Calculated properties

Compound, Space group, Case, Theory, Result, measured
MgTiAs2O6, P3m1, -, r2SCAN meta-GGA, magnetization M 0.00 μB per atom, -
W2TeSeS2, Amm2, -, r2SCAN+rVV10, "phonon mean free path at which the normalized cumulative κL reaches 0.5 (BTE with r2SCAN, T = 300 K) 163.9 nm; isotopically pure average lattice thermal conductivity at 300 K (r2SCAN, BTE) 30.59 W/m-K; relative weight of four-phonon processes in the scattering of heat-conducting phonons at 300 K (r2SCAN Boltzmann transport) 2.5 %", -
pyrite-type SiO2, -, -, r2SCAN0, static dielectric constant ε0 13.4, "SiO2 (amorphous, quartz glass): static permittivity 3.8"
Ca12N, P-3m1, -, GGA-PBEsol, average volume per atom 35.8 Å3/atom, -
hexagonal perovskite Ta4Ba5O15, -, -, r2SCAN meta-GGA, bulk elastic modulus 128 GPa, -
AlMg2SbN4, I-4, -, r2SCAN meta-GGA, bulk elastic modulus 147 GPa, -
stannite Cu2CdSnS4, I-42m, -, r2SCAN+rVV10, E_form -0.53 eV per atom, -
scandium sulfide (Sc2S3), Fddd, (103) surface plane, r2SCAN meta-GGA, specific surface energy 0.56 J m-2, -